Simulation summary

Q: What does r2SCAN+rVV10 give for a (10-11)-oriented surface of rhombohedral YAgS2 [R3m, rhombohedral]?
A: The surface energy per unit area is 0.66 J m-2.

Task: estimate the r2SCAN result for a (21-30)-oriented surface of hcp Hf.
Answer: WF 3.39 eV
As measured, Hf (P63/mmc) has a work function of 3.53 eV (thermionic).

Q: What does r2SCAN give for Mn3Ga2Al [P4/mmm]?
A: The largest atomic magnetic moment is 3.43 μ_B, the magnetization is 0.00 T, the magnitude of the spin polarisation P at the Fermi energy is 0.00 % and the energy gain of the FM state over the most stable alternative spin configuration is -63 meV per magnetic atom.

Task: estimate the phonons alone in r2SCAN, at 300 K result for B27 TiSi.
Answer: electron MFP at room temperature (r²SCAN, incl. SOC correction if any) 16.0 nm and phonon-limited electrical resistivity at room temperature (r2SCAN, including any spin-orbit correction) 20.86 μΩ·cm

Q: What does Boltzmann equation in r2SCAN+U, with Na's mass set to 133 give for triclinic Na2Cu5Si4O14 [P-1, triclinic] (temperature: 300, grain: 50, mass of: Na, mass: 133.0) (remark: without scattering by spins)?
A: The orientation-averaged phonon thermal conductivity at room temperature from the Boltzmann transport equation using r²SCAN+U and a modified mass for one element is 3.47 W/m·K, the lattice thermal conductivity along the most conductive direction at room temperature from the Boltzmann transport equation (r2SCAN+U, atomic mass of one element changed) is 4.86 W/m·K, the lowest directional κ_L at room temperature (r2SCAN+U, phonon BTE, one element's mass altered) is 1.43 W/m·K, the lattice thermal conductivity anisotropy ratio κ_max/κ_min at room temperature (BTE, r2SCAN+U, one element's mass changed) is 3.40, the average isotopically pure lattice thermal conductivity at room temperature (BTE, r2SCAN+U, atomic mass of one element modified) is 3.48 W/m·K and the a-axis lattice thermal conductivity at room temperature (BTE, r2SCAN+U, atomic mass of one element modified) is 2.98 W/m·K.

Task: estimate the HSE06 result for tetragonal Ag2CuAsSe4 [I-4, tetragonal].
Answer: cell volume per atom 24.6 Å3/atom

Task: estimate the r2SCAN+rVV10 result for orthorhombic InOBr [Pmmn, orthorhombic].
Answer: D_calc 5.49 g/cc, energy relative to competing phases -2 meV/atom and E_coh 3.84 eV/atom

Task: estimate the ensemble Monte Carlo (on r2SCAN's valleys corrected by HSE06) result for GaAlN2 [P3m1] (bands: hse06, direction: fastest, kelvin: 300, field: 100, length: 50).
Answer: electron v_d,max 2.84 10⁷ cm/s, electric field to reach 90% of the maximum electron drift velocity 200 kV/cm, field E_p at the maximum of the electron velocity-field characteristic 290 kV/cm, drop in electron drift velocity from its peak to its value at twice the peak field 32 %, electron drift velocity under an applied field of 100 kV/cm 2.06 10⁷ cm/s and mean electron energy ⟨E⟩ (F = 100 kV/cm) 0.085 eV

Task: estimate the Boltzmann equation in r2SCAN result for monoclinic Na2PbO3 [C2/c, monoclinic] (temperature: 300).
Answer: directionally averaged lattice thermal conductivity κ_L at room temperature from the r2SCAN phonon BTE 3.40 W/m·K, r2SCAN phonon thermal conductivity κ_ph in the direction of poorest heat conduction at room temperature 2.79 W/m·K, max-to-min anisotropy ratio of the phonon thermal conductivity at room temperature from r²SCAN BTE calculations 1.49, r2SCAN BTE mode-averaged phonon linewidth normalized by frequency at room temperature 3.90 % and relative coherence contribution to the lattice thermal conductivity at room temperature (BTE, r2SCAN) 11.05 %

Q: What does HSE06 give for orthorhombic Ag2HgSiO4 [Fmm2, orthorhombic]?
A: The computed bandgap is 1.17 eV.

Q: What does r2SCAN+rVV10 give for orthorhombic Ca2Pd3 [Immm, orthorhombic]?
A: The magnetic moment per atom is 0.00 Bohr magnetons per atom.

Q: What does r2SCANh give for tetragonal ordered Mg0.5Hg0.5Se [I-42d, tetragonal]?
A: The ε(0) is 12.3.

Task: estimate the r2SCAN with independent particles and HSE06's gap result for triclinic ordered Ga1.5Al0.5O3 [P-1, triclinic].
Answer: Abbe number 49.7, spread in the absorption edge across light polarizations 0.71 eV, high-frequency dielectric constant ε_∞ in the independent-particle approximation 3.30, photovoltaic efficiency limit for an absorber thickness of 500 nm 0.0 % and optical absorption coefficient α at 589 nm 0.00 per μm

Q: What does PBEsol give for trigonal InSn2Te3 [P-3m1, trigonal]?
A: The D_calc is 6.70 g/cc, the energy relative to competing phases is 14 meV/atom and the density of states at the Fermi energy is 0.39 per eV per atom.

Task: estimate the r2SCAN+U result for monoclinic Mn3Cr3O8 [C2/m, monoclinic].
Answer: K_0 180 GPa

Q: What does r2SCAN+D4 give for orthorhombic NbO2I [Pnma, orthorhombic]?
A: The formation energy per atom is -2.24 eV/atom.